Simulation summary

RbMg2InCl6 [P21/m] by HSE06+D3 => calculated smallest direct gap 4.44 eV, density 3.19 g/cc, decomposition energy (negative if stable) 24 meV per atom
CsKLa2O4 [Pm] by DFT-HSE06 => calculated smallest direct gap 4.89 eV
tetragonal TaO(PO₄) by DFT-r2SCAN => calculated smallest direct gap 4.79 eV
KNaCa2(CO3)2F2 [P-3m1] by DFT-HSE06 => calculated smallest direct gap 5.74 eV, density 2.28 g/cc, decomposition energy (negative if stable) 121 meV per atom
LiGaSiTe₄ [I-4] by r2SCAN+rVV10 => calculated smallest direct gap 0.74 eV
Mg₃Ga₄Se₆S₃ [P-3m1] by DFT-HSE06 => calculated smallest direct gap 1.46 eV
Pb₂SnF₆ [Pmc2₁] by DFT-HSE06 => calculated smallest direct gap 4.67 eV, calculated fundamental gap including spin–orbit effects 4.55 eV
Ba(IO₃)₂ [Cm] by optB86b-vdW => calculated smallest direct gap 3.18 eV
LuBeAlC2 [P2/m] by r2SCAN+rVV10 => calculated smallest direct gap 0.42 eV
SrB₂S₄ [I422] by DFT-HSE06 => calculated smallest direct gap 3.69 eV
YAlSiTe [P3m1] by DFT-HSE06 => calculated smallest direct gap 1.28 eV
KCN [Imm2] by DFT-HSE06 => calculated smallest direct gap 7.55 eV
sulvanite-type Cu₃TaTe₄ by DFT-HSE06 => calculated smallest direct gap 2.25 eV
K₂Ga₂As₂O₇ [R-3m] by DFT-HSE06 => calculated smallest direct gap 5.57 eV
spinel Na₂WO₄ by DFT-HSE06 => calculated smallest direct gap 6.76 eV
SrBiO₃ [R3] by DFT-HSE06 => calculated smallest direct gap 2.05 eV